compound & space group & case & experiment & functional & remark & result \\
\hline
tetragonal intermetallic Sc$_{3}$AuIn$_{2}$ & P4/mmm & substitutional Zn impurity at the In site (Zn$_\text{In}$), 1 in 8 & - & HSE03 & - & density of states within about 0.4 eV of the Fermi level 0.590 states/eV per atom \\
alpha-copper indium diselenide & - & substitutional Be impurity at the Cu site (Be$_\text{Cu}$), 25% Be & undoped CuInSe2 (chalcopyrite, I-42d): band gap = 1.02 eV (300 K) & HSE06 hybrid DFT & - & calculated widest gap near the Fermi level 0.456 eV; calculated gap between filled and empty levels 0.000 eV \\
trigonal Sc$_{2}$Zr$_{3}$N$_{4}$ (scandium zirconium nitride) & P$\bar{3}$m1 & substitutional Ti impurity at the Sc site (Ti$_\text{Sc}$), 1 in 8 & - & MS-PBEl & - & density of states within about 0.4 eV of the Fermi level 0.371 states/eV per atom; spin polarisation near the Fermi level -6.02 %; largest spin moment on one atom 0.109 μB \\
rhombohedral Na$_{2}$BeGeCl$_{6}$ & R3 & - & - & MACE-MPA-0 (machine-learned potential) & - & shear modulus (Hill average) 5.39 GPa; Young's modulus (Hill average) 14.37 GPa; elastic constant C11 26.08 GPa; elastic constant C12 12.44 GPa; elastic constant C13 9.73 GPa; elastic constant C33 16.75 GPa \\
monoclinic BaAgSbSe$_{3}$(010) slab & P2$_{1}$/m & 12.7 Å film & - & optPBE-vdW & - & ionization energy 4.76 eV \\
trigonal cobalt(II) fluorosulfate & P$\bar{3}$ & nanosheet, 2 layers & - & r2SCAN+rVV10 & - & cleavage energy 0.21 J/m2 \\
tetragonal BaBiS$_{2}$F(100) slab & P4/nmm & 8.4 Å film & - & DFT-LDA & - & electron affinity 4.29 eV \\
tetragonal intermetallic La$_{2}$Rh$_{2}$Au & P4/mbm & neutral Au vacancy (V$_\text{Au}$), 30-atom cell, from the pure elements & - & HSE06 hybrid DFT & doubtful: it includes the strain energy of another functional's geometry & defect formation energy 1.89 eV \\
orthorhombic Sr$_{3}$CaFe$_{4}$O$_{12}$ (strontium calcium iron oxide) & Amm2 & substitutional K impurity at the Sr site (K$_\text{Sr}$) (site 3 of 3), 1 in 6 & - & DFT (PBEsol) & doubtful: the k-mesh, or the interpolation on it, may be too coarse & lattice constant a 7.504 Å; lattice constant b 7.510 Å; lattice constant c 7.523 Å; change in volume per atom -0.551 % \\
Na4LiI5 & R-3m & neutral I vacancy (site 2 of 3), 30-atom cell & - & r2SCAN meta-GGA & - & net spin moment of the cell 1 μB; largest spin moment on one atom 0.032 μB \\
trigonal Cd$_{7}$ZnS$_{5}$Se$_{3}$ & P3m1 & neutral Cd vacancy (V$_\text{Cd}$) (site 3 of 7), 48-atom cell & - & HSE06 hybrid DFT & doubtful: the moment doesn't fit the electron count, so bands are partly filled on this k-mesh & calculated widest gap near the Fermi level 1.363 eV; calculated gap between filled and empty levels 0.000 eV; net spin moment of the cell 1 μB; largest spin moment on one atom 0.420 μB \\
trigonal HfNbWC$_{3}$ (hafnium niobium tungsten carbide) & P3m1 & (11$\bar{2}$0) facet, 4.7 Å film & - & r2SCAN+D3(BJ) & - & surface energy 3.65 J/m2 \\
monoclinic intermetallic ScRh$_{6}$Ga$_{5}$ & C2/m & substitutional Zn impurity at the Ga site (Zn$_\text{Ga}$) (site 3 of 3), 1 in 15 & - & HSE12 & - & density of states within about 0.4 eV of the Fermi level 0.170 states/eV per atom \\
trigonal Hf$_{2}$Sn$_{2}$S$_{5}$Se$_{3}$ & P3m1 & neutral interstitial Hf (Hf$_\text{i}$), 48-atom cell & - & r2SCAN+D3(BJ) & - & largest shift of a host atom 0.130 Å \\
MoF5 & C2/c & neutral Ar interstitial, 36-atom cell & - & r2SCAN+rVV10 & doubtful & largest spin moment on one atom 1.070 μB \\
D019 Fe$_{3}$Ga & P6$_{3}$/mmc & substitutional Pt impurity at the Fe site (Pt$_\text{Fe}$), 5.56% Pt & - & HSE06 hybrid DFT & - & density of states within about 0.4 eV of the Fermi level 0.328 states/eV per atom; spin polarisation near the Fermi level -32.70 %; net spin moment of the cell 48.86 μB; largest spin moment on one atom 3.110 μB \\
triclinic MgBi$_{2}$F$_{12}$ (magnesium bismuth fluoride) & P$\bar{1}$ & nanosheet, 1 layer & - & rVV10 & - & ionization energy 10.59 eV \\
HgTeCl & P-1 & sheet, 3 layers & - & mBEEF & - & electron affinity 4.71 eV \\
orthorhombic NbTe$_{5}$ (niobium telluride) & Cmcm & substitutional Sb impurity at the Nb site (Sb$_\text{Nb}$), 1 in 6 & - & r2SCAN+D3(BJ) & - & density of states within about 0.4 eV of the Fermi level 0.384 states/eV per atom \\
tetragonal Zn$_{2}$GeTe$_{4}$(101) slab & I$\bar{4}$2m & 5.3 Å film & - & WC & - & electron affinity 3.82 eV \\
V7Rh & Im-3m & Ru substituting for Rh, 1 in 4 & - & PET-OMat-S (machine-learned potential) & - & substitution energy 0.03 eV \\
tetragonal LaYMo$_{2}$O$_{8}$ (lanthanum yttrium molybdenum oxide) & I$\bar{4}$m2 & - & - & HSE06 hybrid DFT & doubtful & calculated band gap 1.21 eV \\
hexagonal intermetallic Au$_{2}$Cu$_{3}$In & P$\bar{6}$2m & - & - & optPBE-vdW & doubtful: it includes the strain energy of another functional's geometry & energy of formation 0.02 eV/atom \\
orthorhombic hafnium germanate(010) slab & P2$_{1}$2$_{1}$2 & 10.0 Å film & - & MACE-MPA-0 (machine-learned potential) & - & surface energy 1.13 J/m2 \\
Cu8Se & I4/mmm & - & - & DFT (PBEsol) & - & volume 12.1 Å³/atom \\
tetragonal intermetallic SrZn$_{11}$ & I4$_{1}$/amd & substitutional Cd impurity at the Zn site (Cd$_\text{Zn}$) (site 1 of 3), 1 in 22 & - & HSE06 hybrid DFT & - & substitution energy -0.04 eV \\
PdAuSnSb & P3m1 & (11-20) surface, 6.3 Å film & - & DFT (PBEsol) & - & work function 4.58 eV \\
HfWTi2O8 & Cmmm & (100) surface, 9.9 Å film & - & r2SCAN meta-GGA & doubtful: the cells may differ in a second way, such as a distortion that only some of them made, so their differences needn't come from the stated change & work function 4.31 eV \\
ScRhCu2 & P4/mmm & Ru substituting for Rh, 1 in 8 & - & r2SCAN+rVV10 & - & density of states within about 0.4 eV of the Fermi level 0.178 states/eV per atom \\
Ti3In & - & (001) film, about 10 Å thick ({10-10} on the underlying hexagonal axes), with Ga for the outermost In & - & DFT (PBEsol) & - & mean distance to the nearest neighbour 2.774 Å; height between the outermost atoms 8.604 Å; distance from a replaced site to the nearest atom of the rest of the film 2.723 Å \\
trigonal intermetallic YScCu & P31m & neutral Cu vacancy (V$_\text{Cu}$) (3-fold site), 27-atom cell & - & BEEF-vdW & - & density of states within about 0.4 eV of the Fermi level 1.011 states/eV per atom \\
tetragonal intermetallic Ti$_{2}$Pt$_{9}$In & P4/mmm & substitutional W impurity at the Ti site (W$_\text{Ti}$), 1 in 4 & - & r2SCAN meta-GGA & - & lattice constant a 3.950 Å; lattice constant c 11.92 Å; mean distance from the doped site to its 12 nearest neighbours 2.761 Å; change in volume per atom 0.481 % \\